Computed values

Calculations on the gas-phase abstraction Sn(N(CH3)2)4 + CH3 → Sn(CH3NCH2)(N(CH3)2)3 + CH4 with transition-state theory with Eckart tunneling on PW6B95-D3(BJ)//ωB97X-D3(BJ) yield a log10 of the rate constant in cm³ molecule⁻¹ s⁻¹ (100 °C, high-pressure limit) of -14.9, a log10 of the rate constant in cm³ molecule⁻¹ s⁻¹ (200 °C, high-pressure limit) of -14.5, a log10 of the rate constant in cm³ molecule⁻¹ s⁻¹ (300 °C, high-pressure limit) of -14.1 and a log10 of the rate constant in cm³ molecule⁻¹ s⁻¹ (400 °C, high-pressure limit) of -13.8.